{"compound": "TaNb2Mo3", "space_group": "Pmma", "system": "neutral Ta-on-Nb antisite (next to 4 Mo and 4 Nb), 24-atom cell, from the pure elements", "method": "r²SCAN", "ΔEf [eV]": -0.04}
{"compound": "MgSeO4", "space_group": "I-4", "method": "HSE06", "calculated largest eigenvalue gap in the neighborhood of the Fermi level [eV]": 6.330, "calculated HOMO-LUMO gap [eV]": 6.330}
{"compound": "CdZnI4", "space_group": "No. 115", "system": "neutral iodine vacancy (next to 2 Zn), supercell of 24 atoms", "method": "r2SCAN+D3(BJ)", "average outward displacement of the defect's nearest neighbors [Å]": 1.115, "maximum atomic displacement in the host lattice [Å]": 1.116}
{"compound": "TiWRu3Co3", "space_group": "No. 115", "system": "magnesium at the titanium position, 1/4 substitution", "method": "PET-OMAD-S (machine-learned potential)", "energy of substitution [eV]": 2.08}
{"compound": "TiNbNi2Si4", "space_group": "P4mm", "method": "HSE06", "density of electronic states g(E) within roughly 0.4 eV on either side of the Fermi level [states/eV per atom]": 0.502}
{"compound": "rock-salt MgO", "system": "platinum at the magnesium position, 1/27 substitution", "method": "PBEsol", "calculated HOMO-LUMO gap [eV]": 0.833}
{"compound": "Ba3NbCr2O9", "space_group": "No. 164", "system": "neutral barium vacancy (site 2 of 2), supercell of 30 atoms", "method": "r²SCAN", "total spin moment ms of the cell [μ_B]": 0.538, "max. atomic spin moment ms [μ_B]": 2.437}
{"compound": "ZrMoO5", "space_group": "C2/c", "method": "r²SCAN", "E_f [eV per atom]": -2.71}